DFT results

compound & system & method & remark & initial-state O 1s binding-energy shift (relative to its element's mean in the defect-free film) [eV] & initial-state O 1s binding-energy shift (relative to the same atom without the defect) [eV] \\
\hline
InGaZnO4 in a low-density amorphous state at 4.75 g/cm³ & O atom (bonded to 2 In and 1 Zn; 3.10 Å from the defect) at an O vacancy holding two H (charge +2; as one H on metal and a hydroxyl; the missing O was bonded to 2 In and 1 Ga; nearest metals Ga at 1.7 Å, In at 2.0 Å, In at 2.4 Å, Ga at 3.3 Å and Zn at 3.8 Å) & r2SCAN meta-GGA & not checked against measurements; a learned potential made the glass; without the cell's charged background, about 0.2 eV higher per unit of positive charge; with the core hole its sign may differ & 0.58 & 0.25 \\